First-principles data

With r²SCAN+rVV10 with HSE06 band edges, we obtain for R-3m AgInO2(01-12) on Fm-3m CaO(100) a barrier height for holes going from the film to the substrate of 0.827 eV and a barrier height for electrons going from the substrate to the film of -2.87 eV.

With r²SCAN+rVV10 with HSE06 band edges, we obtain for Ima2 Ba2In2O5(100) on F-43m InP(110), fit 2 a barrier height for holes going from the film to the substrate of -1.34 eV and a barrier height for electrons going from the substrate to the film of -0.539 eV.

Calculations on CaBr2 (100) (Pnnm) on top of BaSiO3 (001) (P2_12_12_1), lattice match 2 with r²SCAN+rVV10 with HSE06 band edges yield a barrier height for holes going from the film to the substrate of -0.714 eV and a barrier height for electrons going from the substrate to the film of -1.29 eV.

Calculations on SnO2 (101) (P4_2/mnm) on top of TiO2 (101) (P4_2/mnm), lattice match 3 with r²SCAN+rVV10 with HSE06 band edges yield a barrier height for holes going from the film to the substrate of -0.526 eV and a barrier height for electrons going from the substrate to the film of -1.05 eV.

With r²SCAN+rVV10 with HSE06 band edges, we obtain for AgScSe2 (10-12) (P-3m1) on top of RbTbS2 (10-14) (R-3m), lattice match 2 (remark: 4f levels left out) a barrier height for holes going from the film to the substrate of 0.960 eV and a barrier height for electrons going from the substrate to the film of -0.815 eV.

With r²SCAN+rVV10 with HSE06 band edges, we obtain for Cmc21 Ca3Ti2O7(100) on F-43m GaAs(110), fit 2 a barrier height for holes going from the film to the substrate of -2.78 eV and a barrier height for electrons going from the substrate to the film of -0.0574 eV.

Calculations on Imma SiB3(010) on I-42d CuGaTe2(110) with r²SCAN+rVV10 with HSE06 band edges yield a barrier height for holes going from the film to the substrate of -0.572 eV and a barrier height for electrons going from the substrate to the film of 0.418 eV.

Calculations on I41/a HfGeO4(001) on P63mc CdBr2(0001) [4H polytype] with r²SCAN+rVV10 with HSE06 band edges yield a barrier height for holes going from the film to the substrate of -1.02 eV and a barrier height for electrons going from the substrate to the film of 1.33 eV.

With r²SCAN+rVV10 with HSE06 band edges, we obtain for Ar (100) (Fm-3m) on top of PrN (100) (Fm-3m) (remark: 4f levels left out) a barrier height for holes going from the film to the substrate of -7.98 eV and a barrier height for electrons going from the substrate to the film of 2.01 eV.

Calculations on Fm-3m PbS(100) on P63/mmc InSe(0001), fit 2 with r²SCAN+rVV10 with HSE06 band edges yield a barrier height for holes going from the film to the substrate of 1.31 eV and a barrier height for electrons going from the substrate to the film of 0.631 eV.

With r²SCAN+rVV10 with HSE06 band edges, we obtain for C2/c GdNbO4(010) on Fd-3m Si(110), fit 2 (remark: 4f levels left out) a barrier height for holes going from the film to the substrate of -3.86 eV and a barrier height for electrons going from the substrate to the film of 0.212 eV.

With r²SCAN+rVV10 with HSE06 band edges, we obtain for Fm-3m LiI(110) on I-42d CuInSe2(110) a barrier height for holes going from the film to the substrate of -1.08 eV and a barrier height for electrons going from the substrate to the film of 3.14 eV.

Calculations on Xe (100) (Fm-3m) on top of CuGaO2 (01-12) (R-3m) with r²SCAN+rVV10 with HSE06 band edges yield a barrier height for holes going from the film to the substrate of -2.36 eV and a barrier height for electrons going from the substrate to the film of 2.17 eV.

With r²SCAN+rVV10 with HSE06 band edges, we obtain for SrTiO3 (110) (Pm-3m) on top of MgAl2O4 (110) (Fd-3m) a barrier height for holes going from the film to the substrate of 0.718 eV and a barrier height for electrons going from the substrate to the film of -3.22 eV.

Calculations on LiC (101) (Immm) on top of CuGaS2 (110) (I-42d), lattice match 3 with r²SCAN+rVV10 with HSE06 band edges yield a barrier height for holes going from the film to the substrate of -2.41 eV and a barrier height for electrons going from the substrate to the film of 0.0486 eV.

Calculations on BeO (11-20) (P6_3mc) on top of YPtSb (110) (F-43m) with r²SCAN+rVV10 with HSE06 band edges yield a barrier height for holes going from the film to the substrate of -5.22 eV and a barrier height for electrons going from the substrate to the film of 3.73 eV.